Rh$_2$BiPS$_2$ in P2$_1$; r2SCAN; average volume per atom 17.6 Å³/atom
MoPd$_5$ (010) surface in Cmmm, 11.6 Å film; r2SCAN+SOC; work function φ 4.54 eV
Pt3Ni4 in R-3m, (11-20) surface, 4.0 Å film; r2SCAN; density of states N(E) averaged over approximately E$_F$ ± 0.2 eV 0.822 states/eV per atom; spin polarization near E$_F$ -51.88 %; maximum local spin moment 1.124 μ_B
Hf$_2$ZrS$_3$Se$_3$ in R3, substitutional bismuth on the zirconium site, 1 in 4; rVV10; computed maximum bandgap in the neighbourhood of the Fermi energy 0.866 eV; computed E$_{LUMO}$ − E$_{HOMO}$ 0.000 eV
Sr2BaCd3Pb2Te8 in C2/m; r2SCAN; directionally averaged hole effective mass (harmonic mean) 0.446 m0
Pd2CuIn in P3m1, (11-20) surface, 8.7 Å film; HISS; computed energy gap 0.00 eV
Mg2Si in P-62m, (10-10) surface, 18.2 Å film; r2SCAN; surface energy per unit area 0.93 J/m²
W$_3$Se$_4$STe in Cm; r2SCAN+D3(BJ); density 9.017 g/cm^3; mean nearest-neighbour distance 2.507 Å; unit cell dimension a 13.35 Å; cell parameter along the b axis 3.319 Å; c-axis length 10.30 Å; lattice angle β of the conventional cell 124.0 deg
BaMgGe in P2$_1$3; PBEsol; computed maximum bandgap in the neighbourhood of the Fermi energy 0.419 eV; computed E$_{LUMO}$ − E$_{HOMO}$ 0.419 eV
AcHO2 in P21, Sc substituting for Ac, 1 in 8; r2SCAN+SOC; computed maximum bandgap in the neighbourhood of the Fermi energy 3.933 eV; computed E$_{LUMO}$ − E$_{HOMO}$ 3.933 eV
W$_3$MoSe$_4$Te$_4$ in P$\bar{6}$m2, substitutional niobium on the molybdenum site, 1 in 4; HSE06; computed E$_{LUMO}$ − E$_{HOMO}$ 0.000 eV
In5AlAs2Sb4 in Pm, Hf substituting for In (site 1 of 5), 1 in 10; HSE06; computed maximum bandgap in the neighbourhood of the Fermi energy 0.540 eV; computed E$_{LUMO}$ − E$_{HOMO}$ 0.000 eV